Crystal & Method & Remark & ΔE_sub of N relative to the most stable N state there [eV] & Interstitial nitrogen energy relative to the most stable nitrogen state there [eV] \\
\hline
N diffusion in bulk Rh & DFT (r2SCAN) & this method missed its lab check & 1.39 & 0.00 \\